According to revTPSS, Nb3AsP2 [Cm] (Cm-type order, 25% pairs of dissimilar atoms) (remark: doubtful: it includes the strain energy of another functional's geometry) has a heat of formation of -0.94 eV atom⁻¹.